Simulation summary

r2SCAN+rVV10 gives the reaction NH3(g) + C2H5* → NH2* + C2H6(g) (exchange with a surface group; the molecule's H atom bonds to the surface group's C atom, and the rest of the molecule stays on the surface) at a surface Ga atom on otherwise clean (10$\bar{1}$0)-oriented GaN surface (H bonded to a neighbouring N, A = 1.32 nm² per cell) a q$_{B}$(reacting Ga, TS) of 1.65 e, a q$_{B}$(reacting C, TS) of -0.38 e, a q$_{B}$(reacting N, TS) of -1.26 e and a q$_{B}$(reacting H, TS) of 0.32 e. RPBE//rev-vdW-DF2 predicts that the reaction Al(dmap)I2* → Al(dmap)I* + I* on Al/Cu-terminated η2-CuAl(001) (axes b < c < a) (dmap: 1-dimethylamino-2-propoxide) has an activation energy from the adsorbed reactant of 0.36 eV and an apparent activation energy relative to the gas-phase reactant of -0.36 eV. PBEsol on r2SCAN geometries predicts that vacancy-mediated Y diffusion in Al$_{3}$Ru$_{2}$ (I4/mmm) (at an Al lattice site with a paired Al vacancy, rich limits bounded by the pure elements or by spontaneously forming vacancies, no competing compounds included) (remark: the same calculation in r2SCAN missed its lab check; an upper bound; diffusion in real samples may be far faster) has an activation energy of diffusion with equilibrium vacancies, Ru-rich of 3.29 eV and an activation energy of diffusion with equilibrium vacancies, Al-rich of 4.40 eV. optB88-vdW//rev-vdW-DF2 predicts that the splitting of surface-bound SiH$_{4}$ into adsorbed SiH$_{3}$ and one hydrogen adatom on the silicon-terminated (10$\bar{1}$2) face of NbSi$_{2}$ precovered with 16.3 fluorine atoms per square nanometer (cell cross-section 1.53 nm^2) (remark: the same calculation in rev-vdW-DF2 missed its lab check on clean surfaces' barriers; the layer has a lower arrangement that the search missed; the surface itself rearranges; the layer rearranges into a higher form than its reference, and a lower one may exist; may include a further rebuilding of the surface) has an apparent activation energy relative to the gas-phase reactant of 1.36 eV. rev-vdW-DF2//r2SCAN+rVV10 predicts that the β-Si$_{3}$N$_{4}$(0001) surface bearing 6.0 OH and 6.0 NH per nm², with 4.0 HF per nm² adsorbed (1.50 nm^2 surface supercell) (remark: a rebuilt layer, which a real surface needn't reach; the starting surface has a lower form) has an E$_{vac}$(modified) − E$_{vac}$(unmodified), each relative to the potential deep in the slab of -0.78 eV. HSE06 on r2SCAN+rVV10 geometries predicts that polar orthorhombic (Pca21) HfO2 with Gd on 6.25% of the cation sites and F on 3.12% of the anion sites (stress-free, one quasi-random Hf30Gd2O62F2 cell, uniform polarization reversal with the polar and spacer layers swapping roles) (remark: not checked against measurements; may be too low, as this method's own top may lie elsewhere; another path to the same state is lower) has a polarization reversal barrier of 52.9 meV per formula unit. HSE06 predicts that Ta on Sn's site next to Zn on Sn's site in rutile SnO2 (P42/mnm) (charge 0, spin 1/2, about Cs symmetry, nucleus: Sn with 6 O at 2.01 to 2.14 Å, 2.14 Å from the atom with the most spin) (remark: the isotropic part lacks core polarization) has a Fermi contact term of the ¹¹⁹Sn hyperfine interaction of 141 MHz and an axial component b of the tin-119 hyperfine tensor (A∥ = A$_{iso}$ + 2b) of 5.50 MHz. r2SCAN predicts that Bi migration by the vacancy mechanism in Ti2CN (I41/amd) (an ordered alloy, on Ti's site, paired with a vacancy of Ti) (remark: not checked against measurements; activation energies built on it missed their lab check) has a migration barrier in all three dimensions of 4.26 eV. r2SCAN+rVV10 gives a surface O atom (bonded to 2 Hf; 0.2 Å below the adsorbate-free surface's top heavy atom) beside intact adsorbed Hf(NMe2)4 on bare monoclinic HfO2(001) (coverage 0.95 per nm²) (remark: the surface is metastable, as it has a lower form; partly dissociated, with a bond stretched by over 18%; includes a rearrangement of the slab) a d$_{min}$(O–Hf) of 1.96 Å and a maximum bond distance r$_{max}$(O–Hf) of 2.02 Å. DD-PBE0 on HSE06 geometries gives Au on Si's site next to Se on Si's site in diamond cubic Si (Fd-3m) (charge +2, spin 1/2, about Cs symmetry, nucleus: Si with 4 Si at 2.34 to 2.37 Å, 6.08 Å from the atom with the most spin, mean of 2 alike) (remark: the isotropic part lacks core polarization) an A$_{iso}$(²⁹Si) of -12.6 MHz and a ²⁹Si anisotropic HFCC A$_{aniso}$ (A∥ = A$_{iso}$ + 2A_aniso) of -4.51 MHz. DD-PBE0 gives interstitial H in amorphous In-Ga-Zn oxide (In:Ga:Zn = 2:2:1) (168-atom sample no. 6, Fermi level at the conduction band minimum, against ½H2) (remark: a learned potential made the glass; not checked against measurements; includes a lasting rearrangement of the glass) a minimum formation energy across sites in the -1 charge state (O–H configuration with two electrons trapped nearby) of -0.47 eV. HSE06 gives a substitutional F impurity at the O site adjacent to a substitutional F impurity at the O site in theta-Al$_{2}$O$_{3}$ (charge +1, spin 1/2, on the O site with 3 Al at a mean 1.83 Å and the O site with 3 Al at a mean 1.79 Å, about C1 symmetry, nucleus: Al with 3 O at 1.75 to 1.80 Å and 1 F at 1.98 Å, 2.71 Å from the atom with the most spin) (remark: this charge is never the stable one; the isotropic part lacks core polarization) an isotropic component of the aluminum-27 hyperfine interaction of 361 MHz and a ²⁷Al anisotropic hyperfine constant b (A∥ = a + 2b) of 22.1 MHz. rev-vdW-DF2 predicts that the band of the O-H stretch of hydrogen-bonded OH bonded to Ru and Si (one mode per cell) at the reacting site before the step O-H* + O-Ru(EtCp)* → (O)2Ru* + EtCpH (earlier: Ru(EtCp)(dmpd) binds at O-H and loses dmpd as Hdmpd; dmpd = 2,4-dimethylpentadienyl) on amorphous SiO2 with 4.1 OH per nm² (1.5 nm² cell) (remark: one small patch, and a learned potential made the glass) has a ⟨d⟩ of the stretching bonds of 0.994 Å. HSE06 gives Au on Si's site near the interface of pseudomorphic Si0.75Ge0.25 on Si(001) (2.1 Å from the interface 1 plane, in Si$_{0.75}$Ge$_{0.25}$, coordinated to 4 Si) (remark: one site in one model; one charge is only metastable) a (-1/-2) charge transition level above the VBM of Si$_{0.75}$Ge$_{0.25}$ of 0.94 eV, a distance below the Si$_{0.75}$Ge$_{0.25}$ CBM of the Fermi level at which charge states -1 and -2 have equal formation energy of -0.02 eV, a -1/-2 CTL with respect to the VBM of Si of 1.20 eV and a depth of the (-1/-2) transition level below the Si conduction band edge of -0.07 eV. LAK on r2SCAN geometries predicts that substitutionally Te-doped InAlP$_{2}$ (P-4m2, 6.25% of P sites, 1.4×10²¹ cm⁻³) (neutral dopants arranged periodically in an ordered alloy, fixed undoped r2SCAN cell, without spin-orbit interaction) (remark: not checked against measurements) has a zone-folding-corrected Fermi velocity ratio v$_{F}$(doped)/v$_{F}$(undoped band) of 1.03, an unfolded spectral weight at the Fermi level of 93 %, a Te character of the band at the Fermi surface of 3.6 % and a projected weight of the undoped band on the atom to be replaced, at the Fermi surface of 2.2 %. r2SCAN gives a Zn atom (bonded to 4 O; 1.90 Å from the defect) at an O vacancy holding one H (charge +1; as H on metal; the missing O was bonded to 4 Zn; nearest metals Zn at 1.9 Å, Zn at 2.0 Å, Zn at 2.1 Å, Zn at 3.1 Å and Zn at 3.1 Å) in a-InZnO (In:Zn = 1:5) (remark: such values missed their lab check; a learned potential made the glass) a ⁶⁷Zn C_Q of 17.5 MHz and an asymmetry η$_{Q}$ of the quadrupole coupling tensor of 0.55. r2SCAN+rVV10 on rev-vdW-DF2 geometries predicts that an ordered monolayer of the phosphonic acid C12H27O3P (R-PO(OH)2 → RPO3* + H2, R = dodecyl) on clean iridium (111) surface (remark: this kind of calculation missed its lab check) has a grafting density σ with minimum energy per molecule (σ = 3.93, 4.49 or 5.24) of 4.49 molecules/nm². RPBE//rev-vdW-DF2 predicts that the Langmuir–Hinshelwood step Si$_{2}$H$_{6}$* + I* → SiH$_{3}$SiH$_{2}$* + HI* on the (321) surface of Mo precovered with 5.4 I per nm² (cell cross-section 1.11 nm^2) (remark: not checked against measurements; the layer rearranges into a higher form than its reference, and a lower one may exist; an adsorbed state may be short-lived; it may split as it lands; an adsorbate has partly split) has a surface reaction energy ΔE, each adsorbate in its own cell of -0.14 eV. spin-polarized r2SCAN+rVV10 on geometries relaxed without spin predicts that a short-circuited capacitor of tetragonal P4mm KNbO$_{3}$(001) with VN(001) electrodes (16 cation planes thick, ending in NbO2 below and KO above, rock-salt VN strained to fit the film, started as one domain, polarized away from the top interface) (remark: the same calculation in HSE06 missed its lab check; sensitive to the k-mesh; carriers spilled into the film in r2SCAN+rVV10, so barriers and fields reflect a pinned band edge, not the interface) has an electron barrier height for polarization directed away from the interface of -0.48 eV, an electron Schottky barrier height with polarization pointing toward the interface of -0.27 eV, a hole Schottky barrier height with polarization pointing away from the interface of 2.46 eV and a Φ$_{p}$ (P pointing toward the interface) of 2.26 eV. ωB97M(2) with measured sublimation enthalpies and rev-vdW-DF2's formation energy of the solid predicts that the reaction Ti(CH3)2Cp2(g) + 4 SiH3Cl(g) → TiSi2(s) + 2 SiCl2(g) + 5 C2H4(g) + 2 CH4(g) (remark: the same calculation in ωB97M-V missed its lab check) has an enthalpy of reaction at 298 K of 1.40 eV. harmonic transition-state theory on rev-vdW-DF2 gives the reaction Hf(MeCp)(NH)* → Hf(MeCp)* + NH* on Hf/N-terminated HfN(100) (remark: this method missed its lab check on barriers) a decadic logarithm of the forward rate coefficient in s⁻¹ at 200 °C of -12.4, a decadic logarithm of the forward rate coefficient in s⁻¹ at 300 °C of -8.0, a decadic logarithm of the forward rate coefficient in s⁻¹ at 400 °C of -4.9 and a log10 k$_{b}$ (s⁻¹ per site, unit coverages) at 300 °C of 9.7. r2SCAN on r2SCAN+rVV10 geometries predicts that one Xe atom in hydrogenated a-Si containing 10 atomic percent hydrogen (represented by H$_{12}$Si$_{108}$) (at one cell's bottleneck, in a ring of 16 Si atoms, centred 1.33 Å from the nearest atom of the undisturbed glass, closest contact Xe to H 2.43 Å) (remark: not checked against measurements; a learned potential made the glass) has an energy barrier for permeation from the gas phase to the highest saddle point on the most favourable path through the glass of 3.62 eV and an E$_{TS}$ − E$_{min}$ for diffusion (TS: highest point of the easiest path through the glass, min: lowest-energy site) of 2.60 eV. r2SCAN + one-dimensional multiphonon theory with HSE06 coupling predicts that a substitutional Cr impurity at the Al site in wurtzite AlN (P6$_{3}$mc) (spin-polarized, total moment 4 μB at charge state -1 and 5 μB at charge state -2) (remark: such values missed their lab check badly, and real capture can be far faster) has an electron capture cross section by direct multiphonon emission at room temperature for the defect in charge state -1 of 4.6e-18 cm². rev-vdW-DF2 gives c-[CH(O)CHCHCHCHCH]* → CHCHCHCHCHCHO* on Rh(100) (remark: not checked against measurements) a surface reaction energy ΔE, each adsorbate in its own cell of -0.31 eV. r2SCAN predicts that the B-H interstitial pair in Ru (P6$_{3}$/mmc) (periodic simulation cell of 96 sites) (remark: not checked against measurements; only an order of magnitude, with no vibrational entropy) has a common logarithm of the equilibrium pair formation constant at 100 °C (pairs over the product of unbound solutes, each normalised per host atom, at infinite dilution) of 0.6 and a common logarithm of the equilibrium pair formation constant at 400 °C (pairs over the product of unbound solutes, each normalised per host atom, at infinite dilution) of 0.5. HSE06 predicts that a substitutional Nb impurity at the Cd site in cubic CdTe (spin-polarized, total moment 1 μB at charge state +2 and 2 μB at charge state +1) (remark: such values missed their lab check) has a luminescence band width at 0 K for capture of an electron by the defect with charge +2 of 0.15 eV. DD-PBE0 on r2SCAN+rVV10 geometries gives perovskite-type SrTiO$_{3}$ co-doped on the Ti sublattice with 1 In and 1 Nb per 8 formula units (energetically preferred among sampled configurations, mechanically free, P1 structure) (remark: not checked against measurements) a computed electronic band gap of 3.52 eV. RPBE//rev-vdW-DF2 gives the AlCl3/RhAl(110) adsorption system (Al/Rh-terminated, 3.0 PF3/nm² preadsorbed) (1.01 nm² surface supercell) (remark: the same calculation in rev-vdW-DF2 missed its lab check on clean surfaces) an adsorption energy (negative values indicate binding) of -0.45 eV. harmonic transition-state theory on optB88-vdW//rev-vdW-DF2 predicts that the reaction CH2CHCHC* → CHCHCHC* + H* on Co(0001) (remark: the same calculation in rev-vdW-DF2 missed its lab check on barriers) has a decadic logarithm of the forward rate coefficient in s⁻¹ at 200 °C of 8.3, a decadic logarithm of the forward rate coefficient in s⁻¹ at 300 °C of 9.1, a decadic logarithm of the forward rate coefficient in s⁻¹ at 400 °C of 9.7 and a log10 k$_{b}$ (s⁻¹ per site, unit coverages) at 300 °C of 7.6. r2SCAN ΔSCF on r2SCAN+rVV10 geometries predicts that a Br atom (bonded to 3 Cu of the surface) of reacted SiH2Br2 (split into BrH2Si (on Cu) and Br (on Cu)) on bare Cu(111) surface (surface coverage 1.14 nm⁻²) (remark: not checked against measurements; other products may be lower) has a Br 3d5/2 binding energy shift relative to Br bonded to Si in gas-phase SiH$_{2}$Br$_{2}$ (work function of the adsorbate-free surface added) of -2.88 eV, a Br 3d5/2 BE shift, initial-state part (adsorbate-free surface WF added, reference: Br bonded to Si in gas-phase SiH$_{2}$Br$_{2}$) of 0.25 eV and an electronic relaxation part of the work-function-corrected bromine 3d5/2 XPS shift vs. Br attached to Si in SiH$_{2}$Br$_{2}$ vapour (Φ of the adsorbate-free surface added) of -3.13 eV. r2SCAN gives vacancy-mediated Mn diffusion in B$_{2}$Zr (P6/mmm) (at a Zr lattice site with a paired Zr vacancy, rich limits bounded by the pure elements or by spontaneously forming vacancies, no competing compounds included) (remark: this method missed its lab check; may not be converged with the cell's size; diffusion in real samples may be far faster) an activation energy of diffusion with equilibrium vacancies, Zr-rich of 10.30 eV and an activation energy of diffusion with equilibrium vacancies, B-rich of 7.10 eV. binary-encounter-Bethe (BEB) theory on G0W0 levels//ωB97X-D3(BJ) gives gaseous Hf(NEt2) (name: (diethylamido)hafnium) (remark: not checked against measurements) a maximum total electron-impact ionization cross section of 21.6 Å² and an E(σ$_{max}$) for electron-impact ionization of 63 eV.